Simulation summary

| formula | symmetry | case | functional | remark | result |
|---|---|---|---|---|---|
| 4H-SiC | #186 | Si-site vacancy, in its lowest form at each charge | DD-r2SCAN | not checked against measurements | relaxation volume at charge -2, Fermi level at the top of the valence band 3.6 Å3; relaxation volume in charge state -2 with the Fermi level at the conduction band minimum 2.7 Å3; slope of defect formation energy vs. (001) biaxial tensile strain, charge state -2, Fermi level at VBM 16 meV/%; formation energy change per unit tensile strain under [100] uniaxial stress, q = -2, EF at the valence band maximum 6 meV/% |
| YCl2⁻ + NCO channel of dissociative attachment to YCl2(NCO) in the gas phase | - | - | ωB97M-V//ωB97X-D3(BJ) | not checked against measurements | thermochemical threshold Eth(0 K) 3.74 eV |
| gaseous ReO | - | name: rhenium monoxide | binary-encounter-Bethe (BEB) theory on Hartree-Fock orbitals with an ωB97M-V threshold | not checked against measurements; Hartree-Fock's electronic state may differ from DFT's; a ground state's spin is unsure; lacks the spin-orbit correction | peak electron-impact total ionization cross section (TICS) 6.34 Å²; electron energy at the peak of the ionisation cross section 73 eV |
| amorphous 1:3:2 indium-gallium-zinc oxide | - | In atom (neighbours O at 2.04, 2.09, 2.10, 2.19 and 2.28 Å; nearest metal Ga at 3.10 Å; 5.02 Å from the defect) at an O vacancy holding one H (charge 0; as H on metal; the missing O was bonded to 3 Ga; nearest metals Ga at 1.8 Å, Ga at 1.8 Å, Ga at 2.0 Å, Ga at 3.5 Å and Zn at 3.5 Å) | HSE06 on r2SCAN geometries | not checked against measurements; a learned potential made the glass; it may ionize in a larger cell; this method's Ga and In couplings were 30 to 70% too small in two measured radicals; the isotropic part lacks core polarization; this form is never the stable one in HSE06 | isotropic hyperfine parameter a for In-115 180 MHz; ¹¹⁵In hyperfine interaction along the principal axis of weakest coupling 176 MHz; second-strongest principal hyperfine coupling to the indium-115 nucleus 177 MHz; strongest principal hyperfine coupling to the indium-115 nucleus 187 MHz |
| amorphous InGaZnO4 | - | O atom (bonded to 1 In, 1 Ga and 1 Zn; 2.89 Å from the defect) at interstitial H (charge +1; as a hydroxyl; nearest metals Ga at 2.3 Å, Ga at 2.4 Å, Zn at 2.6 Å, Zn at 2.6 Å and Ga at 2.9 Å) | r²SCAN | not checked against measurements; a learned potential made the glass; without the cell's charged background, about 0.2 eV higher per unit of positive charge; with the core hole its sign may differ | initial-state chemical shift of the O 1s binding energy from its mean in the defect-free film -0.08 eV; initial-state contribution to the O 1s binding energy shift, referenced to the same atom with no defect present 0.07 eV |
| CH3CH(CH2)CH3 transfer from Al(CH3CH(CH2)CH3)3I* to ScI2* forming Al(CH3CH(CH2)CH3)2I* and Sc(CH3CH(CH2)CH3)I2* on Al/Sc-terminated Al3Sc(111) | - | - | harmonic transition-state theory on RPBE//rev-vdW-DF2 | an adsorbate has partly split; the saddle is only one stage's, and another may be higher; the barrier may be too low, as DFT didn't follow the whole path; DFT didn't follow the whole path | base-10 logarithm of the per-site forward rate constant in s⁻¹ at 200 °C and unit coverages 8.3; base-10 logarithm of the per-site forward rate constant in s⁻¹ at 300 °C and unit coverages 9.0; base-10 logarithm of the per-site forward rate constant in s⁻¹ at 400 °C and unit coverages 9.6; log10 of the reverse reaction rate per site in s⁻¹ at unit coverages and 300 °C 3.9 |
| free-standing (100) slab of polar orthorhombic (Pca21) ZrO2 with 6 cation layers | - | polar axis c, 1×2 cell, bare | r2SCAN+rVV10 | not checked against measurements | eff. coordination no., cation layer 1 from the surface, avg. of both faces 4.8; eff. coordination no., cation layer 2 from the surface, avg. of both faces 6.0; eff. coordination no., cation layer 3 from the surface, avg. of both faces 6.4 |
| the reaction Ni(CO)* → Ni* + CO* on Ni/Si-terminated NiSi(111) precovered with 13.0 Si per nm² | - | 1.16 nm² cell | optB88-vdW//rev-vdW-DF2 | this method puts whole depositions too far uphill | reaction energy with each species adsorbed separately 0.97 eV |
| H⁺-consuming reaction of aqueous [TaOCl(OH)3(H2O)]⁻ with Cl⁻ yielding [TaCl2(OH)4]⁻ + H2O | - | - | ωB97M-V/SMD//B3LYP-D4 with 12 explicit outer waters | not checked against measurements, and ωB97M-V/SMD's mean absolute error on binding constants is 1.8 log units | log Keq at 25 °C -1.9; standard free energy of reaction (ΔG°_r, 25 °C) 11.0 kJ/mol |
| the gas-phase dissociation OsO4 → OsO3 + O | - | - | PBE0-D3(BJ)//ωB97X-D3(BJ) | not checked against measurements | bond dissociation energy (BDE) at 0 K 4.48 eV |
| β-Si3N4(0001) with 6.0 NH2 and 6.0 NH per nm² | - | reaction N-H* + HfI4 → N-HfI3* + HI (first ligand exchange), 1.50 nm² cell | HSE06-D3(BJ)//r2SCAN+rVV10 | r2SCAN+rVV10 missed its lab check on barriers; a lower path may exist | saddle-point energy relative to the separated reactants -1.21 eV; barrier for the back reaction out of an intermediate 0.69 eV |
| organosilica glass (SiCOH) with Si:CH3 = 3:2 (model composition Si27C18O45H54) | - | reaction Si-O + H2 → Si-H + H-O of one molecule with one Si-O bond, at one 1.64 Å bond picked as typical, with the attacked Si bonded to 3 O and 1 C, and the leaving O to 2 Si at an angle of 138° to the bond, in the product | r2SCAN+rVV10 | the glass is a bond-switching model | Bader charge on Si at the site of attack 3.02 e; q_Bader(leaving O) -1.46 e; AIM charge on the attacking hydrogen atom from the reactant molecule -0.69 e; q_Bader(transferred H) 0.64 e |
| IrSi | Pnma | Ir on Si's site | RPBE + defect scattering theory | not checked against measurements; the crystal distorts easily, so it may depend on the cell; only the initial slope, as a whole at.% may add far less; may depend on the cell's size; may not be converged with the cell's size | direction-averaged residual resistivity per atomic percent in the dilute limit 196 μΩ cm per at.% |
| Si2 Ti1 | #70 | Ta incorporated on the Si sublattice, with a the shortest axis and c the longest | r²SCAN | - | relaxation volume in a 192-site supercell 8.6 Å3; shortest defect–Ti distance 2.63 Å; distance of the Ta defect atom from the centre of its site 0.17 Å; Q_Bader(Ta), defect atom 0.40 e |
| AlN (10-10) face with all top aluminum sites singly occupied by NH2 and all top nitrogen sites singly occupied by hydrogen | - | C atom (in C4H10AlO; bonded to 3 H and C; one of 2 alike) of the adsorbed product of the step N-H* + AlMe2(OiPr) → N-AlMe(OiPr)* + CH4, coverage 1.08 per nm² | HSE06 ΔSCF on r2SCAN+rVV10 geometries | its lab check passed, but had no case like this; the product may have lower forms | C 1s XPS peak position on a binding-energy scale zeroed at the adsorbate-free surface's vacuum level and calibrated with one measured line 289.29 eV |
| gas-phase reaction MoO2F2 → MoOF2 + O | - | - | a collision-limit estimate on CCSD(T)//PBE0-D3(BJ) | not checked against measurements | upper-limit estimate of log10(k∞ / s⁻¹) at T = 200 °C -49.4; upper-limit estimate of log10(k∞ / s⁻¹) at T = 300 °C -37.6; upper-limit estimate of log10(k∞ / s⁻¹) at T = 400 °C -29.3 |